TiNbGe2As2 in P4mm; GGA-PBEsol; elastic stiffness coefficient c33: 307.0 GPa; elastic stiffness coefficient c44: 74.58 GPa; VRH Poisson's ratio: 0.224; isotropic aggregate V_P: 6.003 km/s; transverse sound velocity v_t of the polycrystalline aggregate: 3.580 km/s; Debye temperature from elastic constants: 464.5 K
InAu2Cu in P4/mmm, no. 123; r²SCAN; elastic stiffness coefficient c13: 125.3 GPa; elastic stiffness coefficient c33: 150.7 GPa; elastic stiffness coefficient c44: 44.11 GPa; VRH Poisson's ratio: 0.412; isotropic aggregate V_P: 3.381 km/s; transverse sound velocity v_t of the polycrystalline aggregate: 1.306 km/s
MoNb3CN2 in Immm, no. 71; vdW-DF2; density of electronic states g(E) within roughly 0.2 eV on either side of the Fermi level: 0.443 states/eV per atom
Li2H6PtO6 in P-3, no. 147; HSE06+D3; cell volume per atom: 7 Å³/atom
BiTaK2O6 in Fm-3m, no. 225; MACE-MPA-0 (machine-learned potential); cell volume per atom: 14 Å³/atom
Hg2LaMg2 in Fmmm, no. 69; GGA-PBEsol; lattice parameter a: 6.225 Å; unit-cell parameter b: 6.241 Å; unit-cell edge length c: 12.71 Å; ρ: 7.919 g/cm3; mean nearest-neighbour (NN) spacing: 2.942 Å; mean separation ⟨d⟩ between mercury and its 5 closest neighbors: 2.824 Å
Al2B4N3P3 in C222, no. 21, -1.5% [100] uniaxial strain; HSE (remark: doubtful: the step to a band edge, which was taken from another method's bands, may not hold here); calculated electronic band gap: 1.2 eV
WV2Si6 in C222, no. 21; PET-OMat-S (machine-learned potential); bulk modulus K: 188 GPa